{"formula": "WSSe homobilayer with atomic sequence Se-W-S-S-W-Se from the bottom, stacked midway between AbA BcB and AbA CaC", "case": "P = 8 GPa along the layer normal, ABC notation starting at the bottom, uppercase for anion sites", "xc": "LDA", "remark": "not checked against measurements", "H − H(AbA BcB) [meV per unit cell]": 67.63, "vdW gap d_vdW (atomic plane to atomic plane) [Å]": 2.545}